Calculated properties

## intermetallic Ho₃MgBi₅ (P6₃/mcm)
r2SCAN, for the best-conducting or the mean polarisation results
remark: above a zero of ε1 at 1.30 eV that is too damped to count
lowest plasmon energy for the most conductive or the average polarisation: 14.31 eV

## Zr6BeAl3C8 (Pm)
r2SCAN+rVV10, for the best-conducting or the mean polarisation results
remark: above a zero of ε1 at 1.31 eV that is too damped to count
lowest plasmon energy for the most conductive or the average polarisation: 20.25 eV

## Ca₃LaY₂Se₂S₃I₂ (R3m)
r2SCAN+rVV10, for the best-conducting or the mean polarisation results
lowest plasmon energy for the most conductive or the average polarisation: 1.80 eV

## Ba2C6F3 (P-3m1)
r2SCAN, for the best-conducting or the mean polarisation results
lowest plasmon energy for the most conductive or the average polarisation: 2.38 eV

## Cu₇Ge₂ (copper germanide) (P6̄2m)
r2SCAN, for the best-conducting or the mean polarisation results
lowest plasmon energy for the most conductive or the average polarisation: 14.85 eV

## Li₇MgCu₄Ge₃Si (P4̄3m)
r2SCAN+rVV10, for the best-conducting or the mean polarisation results
lowest plasmon energy for the most conductive or the average polarisation: 2.08 eV

## Li₂Cu₅S₅ (lithium copper sulfide) (P6₃/mmc)
r2SCAN, for the best-conducting or the mean polarisation results
lowest plasmon energy for the most conductive or the average polarisation: 2.01 eV

## ordered Rb₀.₅K₁.₅MgSb (P4mm)
r2SCAN, for the best-conducting or the mean polarisation results
remark: above a zero of ε1 at 0.32 eV that is too damped to count
lowest plasmon energy for the most conductive or the average polarisation: 1.16 eV

## TaAs (tantalum arsenide) (P6̄m2)
r2SCAN+rVV10, for the best-conducting or the mean polarisation results
remark: above a zero of ε1 at 0.33 eV that is too damped to count
lowest plasmon energy for the most conductive or the average polarisation: 21.19 eV

## Bi2Te3-type In2Te3 (R-3m)
r2SCAN, for the best-conducting or the mean polarisation results
remark: above a zero of ε1 at 0.56 eV that is too damped to count
lowest plasmon energy for the most conductive or the average polarisation: 14.79 eV

## Sr5Zr2Ti2NbN10 (P4), wavelength: 1550, thickness: 10
r2SCAN+rVV10, for the best-conducting or the mean polarisation results
lowest plasmon energy for the most conductive or the average polarisation: 1.01 eV

## LiAuSn (P63/mmc)
r2SCAN, for the best-conducting or the mean polarisation results
remark: above a zero of ε1 at 5.34 eV that is too damped to count
lowest plasmon energy for the most conductive or the average polarisation: 10.29 eV

## Hf₂CCl₂ (P3̄m1)
r2SCAN, for the best-conducting or the mean polarisation results
lowest plasmon energy for the most conductive or the average polarisation: 2.74 eV

## ordered MgHf₀.₅Zr₁.₅N₃ (P1̄)
r2SCAN, for the best-conducting or the mean polarisation results
lowest plasmon energy for the most conductive or the average polarisation: 2.11 eV

## intermetallic Y₂Pt₃Al₅ (Cmc2₁)
r2SCAN, for the best-conducting or the mean polarisation results
remark: above a zero of ε1 at 2.48 eV that is too damped to count
lowest plasmon energy for the most conductive or the average polarisation: 16.16 eV

## CuGaAl (F-43m)
r2SCAN, for the best-conducting or the mean polarisation results
remark: above a zero of ε1 at 1.97 eV that is too damped to count
lowest plasmon energy for the most conductive or the average polarisation: 15.02 eV

## ScThS₃ (scandium thorium sulfide) (Cmcm)
r2SCAN, for the best-conducting or the mean polarisation results
remark: above a zero of ε1 at 1.38 eV that is too damped to count
lowest plasmon energy for the most conductive or the average polarisation: 18.61 eV

## Ta₃Zn₃N (tantalum zinc nitride) (Fd3̄m)
r2SCAN, for the best-conducting or the mean polarisation results
remark: above a zero of ε1 at 0.70 eV that is too damped to count
lowest plasmon energy for the most conductive or the average polarisation: 18.14 eV

## Sr2Te5Cl2 (P-4m2)
r2SCAN, for the best-conducting or the mean polarisation results
lowest plasmon energy for the most conductive or the average polarisation: 3.73 eV

## intermetallic CaPtSn (F4̄3m)
r2SCAN, for the best-conducting or the mean polarisation results
remark: above a zero of ε1 at 2.20 eV that is too damped to count
lowest plasmon energy for the most conductive or the average polarisation: 6.23 eV

## Ba₃AgBi₄O₁₂ (barium silver bismuth oxide) (I4/mmm)
r2SCAN, for the best-conducting or the mean polarisation results
lowest plasmon energy for the most conductive or the average polarisation: 1.62 eV

## intermetallic La₂Ni₂In (P4/mbm)
r2SCAN, for the best-conducting or the mean polarisation results
remark: above a zero of ε1 at 1.18 eV that is too damped to count
lowest plasmon energy for the most conductive or the average polarisation: 12.27 eV

## Bi₇Te (bismuth telluride) (R3̄m)
r2SCAN+rVV10, for the best-conducting or the mean polarisation results
remark: above a zero of ε1 at 0.56 eV that is too damped to count
lowest plasmon energy for the most conductive or the average polarisation: 13.88 eV

## Bi₂O₄F (C2/c)
r2SCAN+rVV10, for the best-conducting or the mean polarisation results
lowest plasmon energy for the most conductive or the average polarisation: 1.40 eV